DFT (PBEsol) run on RuCu3Zn4 in No. 123, neutral Cu-on-Ru antisite defect (Cu_Ru), relative to the pure elements, supercell of 32 atoms finished: formation energy = 0.04 eV